Computed values

1. BaMg₂O₃ (Immm, orthorhombic), at 8 GPa: PET-MAD-S 1.6 (machine-learned potential) volume 12.4 Å^3/atom